{"compound": "α-cristobalite SiO2(101) surface with 4.9 single silanol groups per nm²", "system": "C atom (in C10H24N3W; bonded to 3 H and N; one of 2 alike) of the adsorbed product of the step O-H* + W(NtBu)2(NMe2)2 → O-W(NtBu)2(NMe2)* + HNMe2, surface concentration Γ = 0.61 nm⁻²", "method": "r2SCAN on r2SCAN+rVV10 geometries", "remark": "the product may have lower forms", "Bader charge on C in the ground state [e]": 0.37, "net Bader charge of the core-ionized carbon atom, core-hole charge included [e]": -0.78, "increase in the adsorbate's Bader electron population with the core hole (an overestimate of the charge transfer)": 0.09, "spread of the C 1s initial-state shifts across like atoms (highest minus lowest) [eV]": 0.10}